DFT results

Formula, System, Method, Remark, Transition level above valence band of amorphous InGa3Zn2O8 (+2/+1) [eV]
Zn on Hf's site near the interface of amorphous HfO2 on amorphous InGa3Zn2O8, "5.6 Å into the amorphous HfO2 from interface 2, at a site bonded to 7 O", HISS, one site in one model; a metastable level in HSE06; involves a charge at which the stack's own anions bond to each other; not converged with the cell's size; the same calculation in HSE06 missed its lab check, 1.90